Calculated properties

Q: What does RPBE give for Al substituting for Mo at the (211) twin boundary in C11b MoSi2 (one solute atom per 0.85 nm²) (remark: not checked against measurements)?
A: The segregation energy from a substitutional site in bulk MoSi2 (negative if bound) (most stable site) is -1.57 eV.